Simulation summary

When a sheet of MoW2S5Se [No. 8] (1 layer) is calculated with PBE+D3(BJ), the cleavage energy Ecl is 0.54 J/m2. We ran r2SCAN+rVV10 on the Sb_W defect in a sheet of tungsten ditelluride (1 in 12) (remark: doubtful) and found that its total magnetic moment per cell is 1 Bohr magnetons.